Q: What does DFT (PBEsol) give for the Sr-Zr-Pd compound SrZrPd2 in P4/mmm, #123?
A: The volume is 21.4 Å³ per atom.

Task: estimate the DFT (PBEsol) result for B4N2AsP in Pm, #6 (at a pressure of 3 GPa).
Answer: volume 8.8 Å³ per atom